Calculated properties

compound, symmetry, case, functional, lowest zone-center optical phonon frequency (negative if imaginary) [cm^-1]
GaB₂As₂Sb, "P3m1, no. 156", -, DFT (LDA), 66.51
CsPbI₃, "Pm3̄m, no. 221", on the lattice of CsPbBr3, DFT-PBE, 16.60
ordered Sn₀.₅Ge₀.₂₅Si₀.₂₅, "P4̄m2, no. 115", -, DFT-r2SCAN, 62.02
ZrTiNbN₃, "I4mm, no. 107", -, PET-OMat-S (machine-learned potential), 131.8
InTaS₂Se₂, "Pm, no. 6", +0.5% biaxial strain in the (100) plane, PBE+D3(BJ), -94.22
GeSi5C6, P3m1, -4.5% biaxial strain in the (0001) plane, GFN1-xTB (tight binding), 103.6
LiFeP, "P4/nmm, no. 129", -, DFT-r2SCAN, 246.6
ordered Hg₀.₅Zn₀.₅S, "P3̄m1, no. 164", -, PET-OMAD-S+D3(BJ) (machine-learned potential), -89.84
In₄P₂AsSb, "P4̄2m, no. 111", -, DFT-PBE, 48.73
AgGeF₆, "P1̄, no. 2", -, PET-MAD-S 1.6 (machine-learned potential), 90.53
HfWMo2N4, P2/m, -, PET-OMat-S (machine-learned potential), -126.6
B2 RuAl, Pm-3m, +1% biaxial strain in the (001) plane, DFT-PBEsol, 313.2